- a-InGaZnO4 model prepared by cooling at 3 K/ps, Zn atom (bonded to 4 O; 2.57 Å from the defect) at interstitial H (charge -1; as a hydroxyl; nearest metals Zn at 2.3 Å, Zn at 2.6 Å, Zn at 2.6 Å, In at 2.7 Å and Zn at 2.9 Å): HSE06 on r2SCAN geometries (remark: such values missed their lab check; a learned potential made the glass; metals trap two of the electrons, and in HSE06 such forms are almost never as stable as charge +1; includes a lasting rearrangement of the glass) ⁶⁷Zn quadrupolar coupling constant C_Q 20.7 MHz